Calculated properties

| formula | system | method | minimum intra-cluster Pt-Pt bond length [Å] | minimum distance to surface W atoms [Å] | qB(cluster) [e] | net Hirshfeld spin moment of the cluster [μ_B] | adhesion energy relative to the free cluster frozen in its supported geometry (positive = bound) [eV] |
|---|---|---|---|---|---|---|---|
| a 3-atom Pt cluster on W(110), with half a layer of O in threefold hollows (2×1) | lowest heaped or upright form | r2SCAN+rVV10 | 2.48 | 2.50 | -1.21 | 0.0 | 9.07 |